Crystal	Symmetry	Case	Method	Remark	Electron affinity χ from a semilocal functional [eV]	Depth of the valence band maximum below the vacuum level in semilocal DFT [eV]
potassium mercury tin selenide (K2HgSnSe4)	I-42m	(110) facet	r2SCAN+rVV10	about 2.2 eV more on a face of like energy	1.81	3.75
barium yttrium indium selenide (Ba2YInSe5)	Cmc2_1	(010) facet	r2SCAN+rVV10	-	4.45	6.03